DFT results

Cu(acac)2 adsorbed on Al-terminated θ-CuAl2(001) precovered with 1.6 CH3CH(CH2)CH3 per nm², 1.83 nm² cell, acac: acetylacetonate; rev-vdW-DF2 (remark: a bond is so stretched that an adsorbate may be little more than its pieces; the layer rearranges into a lower form than its reference; a pose with a barely broken bond is lower; an adsorbed state may be short-lived; it may split as it lands); shortest copper-copper bond from adsorbate to surface: 2.39 Å; minimum bond length from adsorbed-species copper to surface aluminum: 2.54 Å; minimum bond length from adsorbed-species oxygen to surface aluminum: 1.79 Å; minimum bond length from adsorbed-species carbon to surface aluminum: 2.09 Å; r$_{max}$(C–C), adsorbate-internal bonds: 1.56 Å; length of the longest C-O bond within the adsorbed species: 1.44 Å